Calculated properties

[harmonic transition-state theory on rev-vdW-DF2] CH₃OH* dissociating to CH₂OH* + H* on Rh(111) at 2.5 Me-amd/nm², 1.57 nm² cell, Me-amd: N,N'-dimethylacetamidinate (remark: this method missed its lab check on clean surfaces' barriers; any barrier to entering the layer is left out): log10 γ (reaction probability per gas-phase collision with the surface, no blocking by the layer, 300 °C) = -3.4
[harmonic transition-state theory on rev-vdW-DF2] surface step (CH₃)₂NNH₂* → N(CH₃)₂* + NH₂* on Ru (0001) precovered by 1.3 C6H5C2H5 per nm², 1.59 nm² cell, PhEt: ethylbenzene (remark: this method missed its lab check on clean surfaces' barriers; any barrier to entering the layer is left out; may be too fast, as any rise to the separated fragments isn't counted): log10 γ (reaction probability per gas-phase collision with the surface, no blocking by the layer, 300 °C) = 0.0
[harmonic transition-state theory on rev-vdW-DF2] reaction MoO₂(acac)2* → MoO(acac)2* + O* on Mo(110) precovered with 24.0 B per nm², 1.75 nm² cell, acac: acetylacetonate (remark: this method missed its lab check on clean surfaces' barriers; the barrier may be too high, as the path starts above the reactants' lowest state; the search may have missed a lower arrangement of the layer; may be too fast, as any rise to the separated fragments isn't counted): log10 of the probability of reaction per surface impingement from the gas at 300 °C = 0.0
[harmonic transition-state theory on RPBE//rev-vdW-DF2] reaction Ni(CH2CHCH2)(Cp)* → Ni(CH2CHCH)(Cp)* + H* on Si-terminated NiSi2(111) precovered with 2.6 N(CH3)2 per nm², 1.15 nm² surface supercell (remark: may be too fast, as any rise to the separated fragments isn't counted): log10 γ (reaction probability per gas-phase collision with the surface, no blocking by the layer, 300 °C) = -23.0
[harmonic transition-state theory on r²SCAN+rVV10//rev-vdW-DF2] splitting of surface-bound SiH₂I₂ into adsorbed SiHI₂ and one hydrogen adatom on the silicon-terminated (110) face of Mo₃Si precovered with 5.9 iodine atoms per square nanometer, 1.35 nm² surface supercell (remark: the same calculation in rev-vdW-DF2 missed its lab check on clean surfaces' barriers; the layer rearranges into a higher form than its reference, and a lower one may exist; any barrier to entering the layer is left out): log10 γ (reaction probability per gas-phase collision with the surface, no blocking by the layer, 300 °C) = -10.9
[harmonic transition-state theory on r²SCAN+rVV10//rev-vdW-DF2] reaction Ir(EtCp)(chd)* → Ir(chd)* + (EtCp)* on Ir(211) precovered with 7.7 O per nm², 1.82 nm² cell, chd: 1,3-cyclohexadiene (remark: the same calculation in rev-vdW-DF2 missed its lab check on clean surfaces' barriers; the barrier may be too high, as the path starts above the reactants' lowest state; may be too fast, as any rise to the separated fragments isn't counted): log10 γ (reaction probability per gas-phase collision with the surface, no blocking by the layer, 300 °C) = 0.0
[harmonic transition-state theory on r²SCAN+rVV10//rev-vdW-DF2] dissociation of adsorbed Si₃H₈ into adsorbed SiH₃SiH₂ and SiH₃ on Si-terminated NbSi₂(101̄2) with 5.2 preadsorbed I atoms per nm², 1.53 nm² surface supercell (remark: the same calculation in rev-vdW-DF2 missed its lab check on clean surfaces' barriers; DFT didn't follow the whole path): log10 γ (reaction probability per gas-phase collision with the surface, no blocking by the layer, 300 °C) = -8.9
[harmonic transition-state theory on optB88-vdW//rev-vdW-DF2] SiH₃CH₃(ads) → CH₃(ads) + SiH₃(ads) on Si-terminated WSi₂(112) (tetragonal phase) precovered with 14.5×10¹⁴ Si atoms/cm², 1.24 nm² surface supercell (remark: the same calculation in rev-vdW-DF2 missed its lab check on clean surfaces' barriers; the surface itself rearranges; the layer rearranges into a lower form than its reference; the search may have missed a lower arrangement of the layer): log10 of the probability of reaction per surface impingement from the gas at 300 °C = -14.1
[harmonic transition-state theory on rev-vdW-DF2] elementary step SiH₃CH₃* → SiH₂CH₃* + H* on the Si termination of tetragonal MoSi₂(112) at 16.9 nm⁻² F precoverage, 1.24 nm² surface supercell (remark: this method missed its lab check on clean surfaces' barriers; the layer has a lower arrangement that the search missed; the surface itself rearranges; the layer rearranges into a higher form than its reference, and a lower one may exist; may include a further rebuilding of the surface; only an estimate, as no saddle converged): log10 γ (reaction probability per gas-phase collision with the surface, no blocking by the layer, 300 °C) = -15.1